First-principles data

α-Al2O3, pair made of Mg incorporated on the Al sublattice and a vacancy on the Al sublattice, most stable geometry for each charge state by DFT-HSE06 (remark: the pair may not be bound; the supercell may bias an open shell's anisotropy; a charge isn't stable at this strain; not checked against measurements) -> (-2/-3) charge transition level above the VBM at +2% biaxial strain in the (001) plane 1.651 eV